Calculated properties

DFT (PBEsol) gives a 2-atom In cluster on bare C54-TiSi$_{2}$(001) (prior to any reaction with the substrate) (remark: the same calculation in r2SCAN+rVV10 missed its lab check; rests on an intact structure that is metastable against reacting with the surface; the thin slab distorts; the surface is metastable, as it has a lower form) an energy of the heaped or upright form less the flat-lying form of 1.83 eV.